Calculated properties

Al$_{2}$NiIr$_{2}$Ru$_{3}$, (110)-cut slab, ≈8-Å-thick layer with the outermost Al substituted by Cu, indices in the ordered crystal's lattice basis by HSE03 -> calculated band gap 0.00 eV
Mo$_{2}$WTaN$_{4}$ [C2], neutral W-on-Mo antisite defect (site 2 of 2), supercell size: 24 atoms, reference: pure elements by r2SCAN+SOC -> formation energy 0.51 eV
SnAu$_{2}$Gd$_{2}$(100) surface [P4/mbm], slab thickness = 3.9 Å by HSE (remark: doubtful: it includes the strain energy of another functional's geometry) -> surface energy 1.08 J/m2
VPd5 [Cmmm] by r²SCAN -> magnetic moment 0.23 μB/atom
BaSrBiAt [R3m] by GGA-PBEsol -> formation energy -1.28 eV/atom
GaCr$_{2}$Se$_{4}$ [Fd$\bar{3}$m], neutral Ar at an interstitial site, supercell of 28 atoms by r2SCAN+rVV10 -> density of states within about 0.4 eV of the Fermi level 0.227 states/eV per atom, spin polarisation near the Fermi level 66.49 %, net spin moment of the cell 25.4 μB, largest spin moment on one atom 3.270 μB
Al$_{4}$CuCo [P3m1], Ga-on-Al substitution (next to 9 Al and 3 Cu), 1-in-16 replacement by MACE-MPA-0 (machine-learned potential) -> substitution energy 0.13 eV
Pt7Ag6 [R-3m], (10-11) surface, 9.0 Å film by GGA-PBEsol -> work function 4.70 eV
Sr$_{5}$Ge$_{3}$ [I4/mcm], Si-on-Ge substitution (8-fold site), 1-in-12 replacement by r²SCAN -> substitution energy 0.58 eV
In$_{3}$CuPd$_{12}$ [P4/mmm], Sn-on-In substitution (site 1 of 2), 1-in-6 replacement by r²SCAN -> density of states within about 0.4 eV of the Fermi level 0.707 states/eV per atom
Ni$_{3}$Sb [Pm$\bar{3}$n], Bi-on-Sb substitution, 1-in-8 replacement by vdW-DF -> density of states within about 0.4 eV of the Fermi level 1.201 states/eV per atom
InZnAgTi [P4mm] by PET-MAD-S 1.6 (machine-learned potential) -> lowest optical phonon at the zone centre (negative if imaginary) 76.58 cm⁻¹